Simulation summary

metal-ferroelectric-metal stack of (001)-oriented P4mm KNbO3 and Ir(001) electrodes at zero bias, 17 cation planes thick, ending in NbO2, fcc Ir strained to fit the film, abrupt single-domain model; LDA on r²SCAN+rVV10 geometries (remark: not checked against measurements; sensitive to the k-mesh; carriers spilled into the film in r2SCAN+rVV10, so barriers and fields reflect a pinned band edge, not the interface); Ez in the film (+z along the out-of-plane polarization): -2.0 MV/cm
α-Al2O3(0001)-supported Sn_2 cluster (bare support), best structure from the search, no reaction with the substrate; DFT-PBEsol (remark: the same calculation in r2SCAN+rVV10 missed its lab check); energy per atom to break the cluster up completely into isolated adatoms on the surface: 0.55 eV; detachment energy of one atom to an isolated adatom: 1.10 eV
In-Ga-Zn oxide (amorphous, 2:1:1 metal atomic ratio), O atom (bonded to 3 In; 3.44 Å from the defect) at an O vacancy (charge 0; the missing O was bonded to 1 In, 1 Ga and 1 Zn; nearest metals Ga at 1.5 Å, In at 1.9 Å, Zn at 2.5 Å, Ga at 3.4 Å and Zn at 3.5 Å); LAK on r²SCAN geometries (remark: such values missed their lab check; a learned potential made the glass); ¹⁷O quadrupolar coupling constant C_Q: 3.72 MHz
a shorted capacitor of tetragonal (P4mm) KNbO3 (001) between Pd(001) electrodes, 16 cation planes thick, ending in NbO2 below and KO above, fcc Pd strained to fit the film, abrupt single-domain model, polarized toward the top interface, reached by spontaneous reversal from the opposite polarity, planes counted from the interface that the polarization points away from; r²SCAN+rVV10 (remark: not checked against measurements); average Bader charge of the cations in cation plane 13: 2.84 e; average Bader charge of the cations in cation plane 14: 0.83 e; average Bader charge of the cations in cation plane 15: 2.81 e; average Bader charge of the cations in cation plane 16: 0.80 e
gaseous GeCl3(OPh)⁻, doublet, anion of: trichloro(phenoxy)germane; ωB97X-D3(BJ); maximum Cl–Ge–O valence angle: 103 °
(101) surface of α-cristobalite SiO2 with a single-silanol density of 4.9 nm⁻², C atom (bonded to 3 H and C; one of 3 alike) of intact adsorbed AlEt3, surface coverage 0.61 nm⁻²; r²SCAN on r²SCAN+rVV10 geometries; net Bader charge of the carbon atom in the ground state: 0.06 e; Q_Bader of C (final state, incl. core-hole charge): -1.07 e; number of electrons gained by the adsorbate on core-hole formation from Bader analysis, which overestimates the charge transfer: 0.05; difference between the highest and lowest initial-state C 1s shifts of like atoms: 0.60 eV
TiN(332) surface [#225], unreconstructed, vicinal to N-terminated (111), most stable step-edge termination (PBEsol, mid-range chemical potentials), lowest-coordinated atom 3-fold N, deficit of 0.67 N atoms per period relative to bulk plus terraces; r²SCAN+rVV10 on rescaled PBEsol geometries (remark: not checked against measurements; a single point with large forces left, so relaxing it would change the energy); surface energy γ (chemical potentials midway between the pure elements' limits): 3.37 J/m2
an O vacancy with added 2 F near the interface of orthorhombic Hf0.5Zr0.5O2(100) on amorphous SiO2, 0.7 Å into the orthorhombic Hf0.5Zr0.5O2 from interface 1; hybrid DFT (HSE06) (remark: one site in one model; not checked against measurements); binding energy (positive if bound) relative to 2 separate atoms of interstitial F 3.5 Å into the orthorhombic Hf0.5Zr0.5O2 (Fermi level at the VBM of orthorhombic Hf0.5Zr0.5O2): -4.29 eV; binding energy (positive if bound) relative to 2 separate atoms of interstitial F 3.5 Å into the orthorhombic Hf0.5Zr0.5O2 (Fermi level at mid-gap of orthorhombic Hf0.5Zr0.5O2): 3.09 eV; binding energy (positive if bound) relative to 2 separate atoms of interstitial F 3.5 Å into the orthorhombic Hf0.5Zr0.5O2 (Fermi level at the CBM of orthorhombic Hf0.5Zr0.5O2): 1.27 eV
single Pt atom adsorbed on a suspended 2H-MoS2 monolayer; dielectric-dependent range-separated hybrid r²SCAN (remark: such values missed their lab check); ε(+/0) − Ev: 0.27 eV; Ec − ε(+/0): 2.48 eV; (+1/0) charge transition level relative to the vacuum level: -6.39 eV
CH2CH + O → CH2C + OH reaction with all species adsorbed on Mo(321); RPBE//rev-vdW-DF2; activation barrier from reactants adsorbed at infinite separation: 1.15 eV
gaseous C2F5Cl, name: chloropentafluoroethane; ωB97X-D3(BJ); R_C–F: 1.333 Å; interatomic distance d(C-C): 1.555 Å; R_C–Cl: 1.750 Å
amorphous Si3N4 with surface densities of 4.3 NH2 and 4.3 NH per nm², reaction N-H* + TiI4 → N-TiI3* + HI, supercell area of 1.16 nm²; optB88-vdW//r²SCAN+rVV10 (remark: r2SCAN+rVV10 missed its lab check on barriers; its edge-sharing tetrahedra may be unusually reactive; one patch of a glass that a learned potential made; the slab has a lower form); activation barrier from the adsorbed state: 0.50 eV; saddle-point energy relative to the isolated reactants: -0.83 eV; highest barrier measured from an on-path minimum: 0.77 eV
isolated neutral Li–Li diatomic system, lowest electronic state found, unrestricted calculation; scalar-relativistic r²SCAN; S² expectation value at an internuclear distance of 2 Å: 0.00; S² expectation value at an internuclear distance of 2.2 Å: 0.00
the gas-phase dissociative ionization e⁻ + SiMe3(O2CH) → SiMe3⁺ + O2CH + 2 e⁻; B2GP-PLYP-D3(BJ)//ωB97X-D3(BJ) (remark: not checked against measurements); 0 K thermochemical threshold energy: 11.67 eV
In-Ga-Zn oxide (amorphous, 1:1:4 metal atomic ratio), Zn atom (bonded to 4 O; 2.49 Å from the defect) at interstitial H (charge -1; as a hydroxyl; nearest metals Zn at 2.5 Å, Zn at 2.6 Å, In at 2.7 Å, In at 2.8 Å and Zn at 2.9 Å); DFT (r2SCAN) (remark: such values missed their lab check; a learned potential made the glass; it may ionize in a larger cell; metals trap two of the electrons, and in HSE06 such forms are almost never as stable as charge +1); ⁶⁷Zn NMR quadrupolar coupling parameter C_Q: 15.2 MHz; asymmetry parameter η of the electric field gradient tensor: 0.16
carbon segregated at the Cu(111)∥Al-terminated wz-AlN(0001) coincidence interface, one impurity atom per 0.72 nm², near-coincidence match of 13:9 surface cells, in-plane rotation 13.9°, misfit accommodated by straining AlN -2.2% and -2.2%; DFT (r2SCAN) (remark: not checked against measurements; an idealized interface, with no sites tried inside the AlN; the conductor would break within itself first; includes a transfer of charge that parted faces wouldn't have); EFS^seg, bulk Cu interstitial site to AlN fracture surface (negative if bound): -1.75 eV
Cl substituting for Sc at the Σ3 (112)[1-10] symmetric tilt grain boundary in L12 Al3Sc, with 0.61 solute atoms per square nanometre; r²SCAN + Landauer transport (remark: this method missed its lab check on pure metals' clean boundaries; may not be converged); additional specific resistance due to the solute: 0.060 fΩ m²; resistance–area product (RA): 1.84 fΩ m²; mean probability of electron backscattering at the interface: 50.8 %; Landauer conductance per unit area: 0.2765 ×10¹⁵ S/m²
bare Cu(111), ordered monolayer of the thiol C12H10S (R-SH → RS* + ½ H2, R = biphenyl-4-yl), 3.64 molecules per nm², 1 per cell; rev-vdW-DF2 (remark: not checked against measurements); substrate work function before coating: 5.07 eV
rs-MgO (16-f.u. supercell, 2 Mg replaced with Be), lowest arrangement found, stress-free, space group Cc, pseudocubic axes a ≤ b ≤ c, single domain at 0 K and fixed strain; DFT-PBEsol (remark: the same calculation in r2SCAN+rVV10 missed its lab check; r2SCAN+rVV10 misses the rise in permittivity seen in real (Be,Mg)O films); static relative permittivity εr (lowest principal value): 9.79; second-largest principal static dielectric constant: 10.3; maximum principal static relative permittivity: 10.5
InGaZnO4 [P2/m], interstitial O, Ga and Zn ordered in rows, charge +1, C1 but nearly Cs symmetry, local vibrational mode: the only one, mainly a stretch of O-O; DFT (r2SCAN); kinetic energy distribution (KED) fraction for the O atom in the defect: 0.49; fraction of the mode's kinetic energy on one O atom 1.34 Å from the defect O atom: 0.49
dissociation of adsorbed SiBr2I2 into adsorbed SiBrI2 and adsorbed Br on the Si-terminated (021) surface of C49-TiSi2 (indexed with a < c < b); harmonic transition-state theory on r²SCAN+rVV10//rev-vdW-DF2 (remark: the same calculation in rev-vdW-DF2 missed its lab check on barriers; the path may rise further; only an estimate, as no saddle converged); log10 of the forward rate constant in s⁻¹ at 200 °C: 12.1; log10 of the forward rate constant in s⁻¹ at 300 °C: 12.2; log10 of the forward rate constant in s⁻¹ at 400 °C: 12.3; reactive sticking coefficient at 300 °C (log10): -1.0
SiH3I_ad → SiH2I_ad + H_ad on PtSi (011) (Si-terminated, axes b < a < c); RPBE//rev-vdW-DF2 (remark: the reactant is unbound in this method, so this means little); activation energy from the adsorbed reactant: 0.31 eV
bare bixbyite In2O3(111), N atom (in C2H6N; bonded to 2 C, and to 2 In of the surface) of the adsorbed product of the step SiMe3(NMe2) → SiMe3* + NMe2*, coverage 0.56 per nm²; PBEsol ΔSCF on r²SCAN+rVV10 geometries (remark: its lab check passed, but had no case like this; the product may have lower forms); EB(N 1s) (adsorbate-free surface E_vac = 0, calibrated to one experimental line): 403.12 eV
ordered Hf0.5Zr0.5O2 [#7], Pt substitutional on Hf (PtHf), total magnetic moment 1 μB for q = -1 and 0 μB for q = -2, metastable configuration at q = -2; hybrid DFT (HSE06) (remark: one vibration describes it poorly; such barriers missed their lab check, and real ones can be far lower); classical barrier for electron capture at charge state -1 (configuration-coordinate diagram): 0.28 eV; Marcus activation energy for electron capture by the defect in charge state -1: 0.21 eV